First-principles data

Compound & Space group & Case & Theory & Remark & Net magnetic moment [μB per atom] \\
\hline
RuNiCo4 & C2/m, #12 & on the lattice of RuIrCo4 & hybrid DFT (HSE06) & - & 1.84 \\
TiNb2WSe8 & Pmm2, #25 & - & r2SCAN+D3(BJ) & doubtful & 0.13 \\
CoGaGe & P4/nmm, #129 & - & DFT-LDA & doubtful: the smearing may have much effect on the result & 0.00 \\
Mn2ReAl5 & Amm2 & - & DFT-LDA & - & 0.58 \\
FeNi7B4 & Cmm2 & - & HSE12 & - & 0.41 \\
YPtMn & Pmma, #51 & - & WC & not the ground state & 0.56 \\
ZrTiCo2 & Fm-3m & -2.4% biaxial strain in the (111) plane, other dimensions held & WC & - & 0.33 \\
CoGa2O6 & Pnnm, #58 & spins ferromagnetic & BEEF-vdW & - & 0.33 \\
CaTiF5 & Immm & - & DFT (r2SCAN) & not the ground state & 0.00 \\
UAuCu4 & F-43m, #216 & +1.6% uniaxial strain along [001] & DFT-LDA & not the ground state & 0.20 \\
Fe7Al & Fm-3m, #225 & - & v2-sregTM & - & 2.09 \\
Co8Pt & I4/mmm, #139 & +1% uniaxial strain along [110] & DFT (PBEsol) & - & 1.50 \\